Calculated properties

DFT-HSE06 run on B-niobia, Gd atom occupying a Nb lattice site, substituted fraction x = 1/8 (remark: doubtful) finished: calculated widest gap near the Fermi level = 1.601 eV [expt.: undoped Nb2O5 (amorphous): band gap = 3.4 eV]
SCAN run on Sr2MoO5 (C2/m), Ta substituting for Mo, 1 in 4 finished: calculated widest gap near the Fermi level = 2.985 eV, calculated gap between filled and empty levels = 0.000 eV
DD-RSH-CAM run on InAlO₃ (R3, No. 146) finished: calculated widest gap near the Fermi level = 5.664 eV, calculated gap between filled and empty levels = 5.664 eV
DFT-HSE06 run on Sc₂ZnO₄ (Fd3̄m, No. 227) finished: calculated widest gap near the Fermi level = 4.892 eV, calculated gap between filled and empty levels = 4.892 eV